Simulation summary

When the (100) surface of Fe2Ir (C2/m) (12.5 Å film) is calculated with DFT-r2SCAN, the surface energy is 2.82 J/m².